First-principles data

Task: estimate the harmonic transition-state theory on r²SCAN+rVV10//rev-vdW-DF2 result for the elementary step Si3H8* → SiH3SiHSiH3* + H* on tetragonal MoSi2(112) (Si termination) with C6H6 pre-adsorbed at 1.8 per nm² (A = 1.65 nm²) (remark: the same calculation in rev-vdW-DF2 missed its lab check on clean surfaces' barriers).
Answer: base-10 logarithm of the forward reaction rate constant in s⁻¹ at 200 °C 5.2, base-10 logarithm of the forward reaction rate constant in s⁻¹ at 300 °C 6.3, base-10 logarithm of the forward reaction rate constant in s⁻¹ at 400 °C 7.0 and log10(s_r) at 300 °C, with s_r the reactive sticking coefficient without blocking by the layer -4.8

Q: What does harmonic transition-state theory on r²SCAN+rVV10//rev-vdW-DF2 give for the surface reaction Ir(CH2CHCH2)(CO)3_ads → Ir(CO)3_ads + CH2CHCH2_ads over Ir(100) (remark: the same calculation in rev-vdW-DF2 missed its lab check on barriers; it probably has a faster way to split)?
A: The base-10 logarithm of the forward reaction rate constant in s⁻¹ at 200 °C is 9.3, the base-10 logarithm of the forward reaction rate constant in s⁻¹ at 300 °C is 10.0, the base-10 logarithm of the forward reaction rate constant in s⁻¹ at 400 °C is 10.5, the lg(k_rev/s⁻¹) at 300 °C, site-normalised, unit coverages is 4.8 and the log10 of the reactive sticking coefficient at 300 °C is 0.0.